| Crystal | Space group | Method | Result | measured |
|---|---|---|---|---|
| ZrSn2S4 | #55 | HSE06 hybrid DFT | calculated minimum vertical gap between the valence and conduction bands 1.09 eV; calculated band gap with SOC 0.93 eV | - |
| SnSb2Te4 | #166 | vdW-DF-cx | calculated density 6.52 g/cm3; decomposition energy (negative if stable) 2 meV per atom | density = 6.493 g/cm³ (trigonal, calculated from lattice parameters) |